First-principles data

Compound & System & Method & Remark & log10 k_−1 (k_−1 in s⁻¹, reverse step, ZPE-corrected) at 125 °C & log10 k_−1 (k_−1 in s⁻¹, reverse step, ZPE-corrected) at 400 °C \\
\hline
threefold-coordinated Si atom bonded to one Ge, one O and one Si near the interface of SiO2 with Si0.5Ge0.5(001) pseudomorphically strained to Si & 0.7 Å into the Si0.5Ge0.5 from interface 2, total charge 0, reaction: Si-H + H′2 → Si-H′ + HH′ & r²SCAN + transition-state theory with a kT/h prefactor & one path at one site in one model; the products have a lower arrangement; the same calculation in HSE06 missed its lab check & -4.0 & 3.1 \\